First-principles data

Task: estimate the r2SCAN+rVV10 result for the (100) face of SnZnCo (No. 40) (t_film = 10.3 Å).
Answer: DOS within ~0.2 eV of EF 0.607 states/eV per atom

Task: estimate the optB88-vdW result for Hf2Ge (I4/mcm).
Answer: DOS within ~0.2 eV of EF 0.415 states/eV per atom

Q: What does r2SCAN give for the (10-11) face of In3Ti4 (No. 176) (t_film = 7.8 Å)?
A: The DOS within ~0.2 eV of EF is 1.110 states/eV per atom.

Task: estimate the r2SCAN result for the (100) face of TlSe-type GaInSe2 (t_film = 8.1 Å).
Answer: DOS within ~0.2 eV of EF 0.123 states/eV per atom

Task: estimate the PBEsol result for the (100) surface of CaCoNiSi2 (I-4m2) (7.7 Å film).
Answer: DOS within ~0.2 eV of EF 0.763 states/eV per atom

Task: estimate the r2SCAN result for V5Al2 (C2/m).
Answer: DOS within ~0.2 eV of EF 1.036 states/eV per atom

Q: What does r2SCAN+SOC give for the (100) surface of La2Rh2In3 (C2/m) (4.7 Å film)?
A: The DOS within ~0.2 eV of EF is 0.731 states/eV per atom.

Q: What does r2SCAN give for the (001) face of AlAg (No. 59) (t_film = 14.2 Å) (remark: doubtful)?
A: The DOS within ~0.2 eV of EF is 0.357 states/eV per atom.

Q: What does r2SCAN-L give for NiPtSi (No. 129)?
A: The DOS within ~0.2 eV of EF is 0.116 states/eV per atom.

Task: estimate the PBEsol result for the (10-10) surface of SnAs (P63/mmc) (10.3 Å film) (remark: doubtful).
Answer: DOS within ~0.2 eV of EF 0.453 states/eV per atom

Q: What does vdW-DF-cx give for a thin film exposing the (100) face of ZnCu2Au (ca. 8 Å thick)?
A: The DOS within ~0.2 eV of EF is 0.284 states/eV per atom.

Q: What does HSE06 give for the (100) face of Mo8W2Nb (No. 12) (t_film = 16.8 Å)?
A: The DOS within ~0.2 eV of EF is 0.516 states/eV per atom.

Q: What does PBEsol give for the (001) face of Cr2ScTe4 (No. 12) (t_film = 18.4 Å)?
A: The DOS within ~0.2 eV of EF is 0.580 states/eV per atom, the spin polarisation of the electronic states near the Fermi level is 52.08 % and the largest on-site spin moment is 3.437 Bohr magnetons.

Task: estimate the r2SCAN result for the (110) face of Rh2NbCa (No. 123) (t_film = 11.1 Å).
Answer: DOS within ~0.2 eV of EF 0.699 states/eV per atom

Task: estimate the r2SCAN result for the (100) face of TiHfSi (No. 129) (t_film = 11.2 Å).
Answer: DOS within ~0.2 eV of EF 1.002 states/eV per atom

Q: What does PBEsol give for CoRh4 (No. 12)?
A: The DOS within ~0.2 eV of EF is 1.345 states/eV per atom, the spin polarisation of the electronic states near the Fermi level is -2.73 % and the largest on-site spin moment is 1.583 Bohr magnetons.

Q: What does rev-vdW-DF2 give for the (100) surface of CsCuF3 (I4/mcm) (9.7 Å film) (remark: doubtful)?
A: The DOS within ~0.2 eV of EF is 0.225 states/eV per atom.

Q: What does GAM give for the (11-20) surface of SrIrNiZn (R3m) (8.4 Å film)?
A: The DOS within ~0.2 eV of EF is 0.770 states/eV per atom.

Task: estimate the PBEsol result for the (110) surface of Rb2AcOsO6 (Fm-3m) (9.2 Å film).
Answer: DOS within ~0.2 eV of EF 0.449 states/eV per atom

Task: estimate the HSE06 result for the (100) surface of Ti2NbB4 (Immm) (7.6 Å film).
Answer: DOS within ~0.2 eV of EF 0.374 states/eV per atom

Q: What does v2-sregTM give for the (001) face of AlAu2 (No. 141) (t_film = 5.7 Å)?
A: The DOS within ~0.2 eV of EF is 0.407 states/eV per atom.

Q: What does HSE06 give for the (10-10) face of PbCuY (No. 186) (t_film = 7.9 Å)?
A: The DOS within ~0.2 eV of EF is 0.392 states/eV per atom.

Task: estimate the r2SCAN result for the (100) face of GaIrZr4 (No. 97) (t_film = 9.9 Å).
Answer: DOS within ~0.2 eV of EF 1.014 states/eV per atom

Task: estimate the r2SCAN result for the (311) face of Cu3Au-type Pt3Cr (t_film = 4.7 Å).
Answer: DOS within ~0.2 eV of EF 0.994 states/eV per atom, spin polarisation of the electronic states near the Fermi level 47.41 % and largest on-site spin moment 3.282 Bohr magnetons

Q: What does HSE06 give for the (311) face of fluorite-type nickel disilicide (t_film = 9.8 Å)?
A: The DOS within ~0.2 eV of EF is 0.215 states/eV per atom.

Q: What does rev-vdW-DF2 give for a thin film exposing the (100) face of NiPt2Fe (around 9 angstroms thick, outermost iron swapped out for ruthenium)?
A: The DOS within ~0.2 eV of EF is 1.448 states/eV per atom, the spin polarisation of the electronic states near the Fermi level is -18.29 % and the largest on-site spin moment is 2.952 Bohr magnetons.

Q: What does PBEsol give for the (100) face of Zn2BaSi2 (No. 139) (t_film = 6.7 Å)?
A: The DOS within ~0.2 eV of EF is 0.397 states/eV per atom.

Task: estimate the PBEsol result for the (11-20) face of BiIn5Ag2Ni2 (No. 156) (t_film = 6.8 Å).
Answer: DOS within ~0.2 eV of EF 0.465 states/eV per atom

Task: estimate the LDA result for BiYBa (No. 139).
Answer: DOS within ~0.2 eV of EF 1.467 states/eV per atom

Task: estimate the optPBE-vdW result for the (101) face of Cu4Pt5Mo (No. 123) (t_film = 5.4 Å).
Answer: DOS within ~0.2 eV of EF 0.905 states/eV per atom

Task: estimate the PBEsol result for the (010) face of Sn5Se6 (No. 12) (t_film = 12.3 Å).
Answer: DOS within ~0.2 eV of EF 0.282 states/eV per atom

Task: estimate the HSE06 result for the (10-10) face of Ru3Nb2Ti (No. 164) (t_film = 3.8 Å) (remark: doubtful).
Answer: DOS within ~0.2 eV of EF 0.627 states/eV per atom